Simulation summary

InGaZnO4 (amorphous, quench rate = 3 K/ps), O atom (bonded to 1 In, 1 Ga and 2 Zn; 2.98 Å from the defect) at interstitial H (charge -1; as a hydroxyl; nearest metals Zn at 2.5 Å, Zn at 2.6 Å, Ga at 2.7 Å, Zn at 2.8 Å and Ga at 3.2 Å) / DFT (r2SCAN) (remark: not checked against measurements; a learned potential made the glass; metals trap two of the electrons, and in HSE06 such forms are almost never as stable as charge +1; includes a lasting rearrangement of the glass; without the cell's charged background, about 0.2 eV higher per unit of positive charge; with the core hole its sign may differ) / O 1s binding energy shift in the initial-state approximation, relative to the O mean in the pristine film 0.18 eV / O 1s binding energy shift in the initial-state approximation, relative to the same atom without the defect -0.11 eV